Calculated properties

Task: estimate the HSE06 result for Sc incorporated on the Hf sublattice next to W incorporated on the Hf sublattice in baddeleyite-type hafnium dioxide (charge +2, spin 1/2, about C1 symmetry, nucleus: W with 7 O at 1.85 to 2.25 Å, part of the defect, 3.66 Å from the atom with the most spin).
Answer: net spin on the atom (in its Voronoi cell) -0.003 electrons, net s spin on the atom (in its PAW sphere) -0.001 electrons and net d spin on the atom (in its PAW sphere) -0.003 electrons